First-principles data

transition-state theory on PBEsol run on single Mo adatom on one pseudomorphic layer of Ir grown on Cu(111) (remark: not checked against measurements; the added element's arrangement is assumed; the prefactor is assumed, and may be tenfold off) finished: per-path rate constant for hopping in the lowest-barrier direction at 25 °C = 4100 s⁻¹, per-path rate constant for hopping in the lowest-barrier direction at 100 °C = 360000 s⁻¹, per-path rate constant for hopping in the lowest-barrier direction at 250 °C = 6.4e+07 s⁻¹, per-path rate constant for hopping in the lowest-barrier direction at 400 °C = 1.2e+09 s⁻¹
transition-state theory on PBEsol run on single Cu adatom on Mn-substituted Ru(0001) (Mn in 1/4 of the top layer) (remark: not checked against measurements; the added element's arrangement is assumed) finished: per-path rate constant for hopping in the lowest-barrier direction at 25 °C = 1.8e+09 s⁻¹, per-path rate constant for hopping in the lowest-barrier direction at 100 °C = 7.3e+09 s⁻¹, per-path rate constant for hopping in the lowest-barrier direction at 250 °C = 3.7e+10 s⁻¹, per-path rate constant for hopping in the lowest-barrier direction at 400 °C = 9e+10 s⁻¹
transition-state theory on RPBE with r2SCAN+rVV10's prefactor run on single Ag atom adsorbed on a two-monolayer pseudomorphic Ag film on W(110) (remark: not checked against measurements; a lower route may have been missed; probably depends on the cell's size; the added element's arrangement is assumed) finished: per-path rate constant for hopping in the lowest-barrier direction at 25 °C = 1.7e+10 s⁻¹, per-path rate constant for hopping in the lowest-barrier direction at 100 °C = 4.4e+10 s⁻¹
transition-state theory on PBEsol with r2SCAN+rVV10's prefactor run on Co/Mo(110) (single adatom, 3% biaxial tensile strain) (remark: not checked against measurements; functionals disagree on its spin) finished: per-path rate constant for hopping in the lowest-barrier direction at 25 °C = 5700 s⁻¹, per-path rate constant for hopping in the lowest-barrier direction at 100 °C = 320000 s⁻¹, per-path rate constant for hopping in the lowest-barrier direction at 250 °C = 3.1e+07 s⁻¹, per-path rate constant for hopping in the lowest-barrier direction at 400 °C = 3.9e+08 s⁻¹